Calculated properties

With r2SCAN on HSE06 geometries, we obtain for the N(i)–Si(Hf) pair in m-hafnium(IV) oxide (charge +2, spin 1/2, about C1 symmetry, nucleus: O with 1 N at 1.30 Å and 2 Hf at 2.18 to 2.41 Å, 1.3 Å from the atom with the most spin) (remark: in a test radical the isotropic part was over 25% off the all-electron value) a ¹⁷O isotropic hyperfine coupling constant of -30.6 MHz and an electron–nuclear dipolar coupling constant T for ¹⁷O (A∥ = A_iso + 2T) of -36.4 MHz.